First-principles data

Calculations on Ti2NbMoC4 in R3m with GGA-PBE yield an electronic DOS in a window of about ±0.2 eV centered on the Fermi energy of 0.392 states/eV per atom.
Calculations on Mn4InAlC2 in P-6m2 (on the lattice of Ti4InAlC2) with GGA-PBEsol yield an electronic DOS in a window of about ±0.2 eV centered on the Fermi energy of 0.475 states/eV per atom, a spin polarization near E_F of -26.01 % and a max. atomic spin moment m_s of 2.572 μB.
With revPBE, we obtain for Ti2NbRu3 in P4/mmm an electronic DOS in a window of about ±0.2 eV centered on the Fermi energy of 0.542 states/eV per atom.
Calculations on W3Ru2Al3 in Pmm2 (on the lattice of Ti3Ru2Al3) with revTPSS yield an electronic DOS in a window of about ±0.2 eV centered on the Fermi energy of 0.444 states/eV per atom.
With optB88-vdW, we obtain for Nb2CAs in Pmc21 (at 4.5 GPa) an electronic DOS in a window of about ±0.2 eV centered on the Fermi energy of 0.459 states/eV per atom.
Experiment gives unstrained SrRuO3 (perovskite, Pnma) an ordered moment of 1.4 μB (for Ru, neutron diffraction). With r²SCAN, we obtain for tetragonal SrRuO3 in I4/mcm (-3% biaxial strain in the (001) plane, other dimensions held) an electronic DOS in a window of about ±0.2 eV centered on the Fermi energy of 0.229 states/eV per atom, a spin polarization near E_F of -90.20 %, a max. atomic spin moment m_s of 1.412 μB, a strain energy per atom of 32.47 meV/atom and an average in-plane stress (tensile positive) of -14.72 GPa.
With GGA-PBEsol, we obtain for a sheet of TiSeTe an electronic DOS in a window of about ±0.2 eV centered on the Fermi energy of 0.437 states/eV per atom.
With GGA-PBE, we obtain for hexagonal BaVSe3 (+1% biaxial strain in the (0001) plane) an electronic DOS in a window of about ±0.2 eV centered on the Fermi energy of 0.800 states/eV per atom, a spin polarization near E_F of 73.64 %, a strain energy per atom of 1.205 meV/atom and an average in-plane stress (tensile positive) of 0.772 GPa.
With GGA-PBE, we obtain for HfTiN2 in Pmmn (-0.75% biaxial strain in the (001) plane) an electronic DOS in a window of about ±0.2 eV centered on the Fermi energy of 0.365 states/eV per atom, a strain energy per atom of 2.146 meV/atom and an average in-plane stress (tensile positive) of -4.296 GPa.
With GGA-PBE, we obtain for BaTaO3 in Pm-3m an electronic DOS in a window of about ±0.2 eV centered on the Fermi energy of 0.229 states/eV per atom, a Hill shear modulus of 94.16 GPa, a Hill Young's modulus E_H of 240.2 GPa, a c11 of 333.3 GPa, a c12 of 100.4 GPa and a c44 of 81.67 GPa.
Calculations on In4N2PSb in Cm (+2% biaxial strain in the (001) plane) with BLYP yield an electronic DOS in a window of about ±0.2 eV centered on the Fermi energy of 0.234 states/eV per atom.
Calculations on Al3NPSb in Cm with PBEsol+D3 yield an electronic DOS in a window of about ±0.2 eV centered on the Fermi energy of 0.157 states/eV per atom.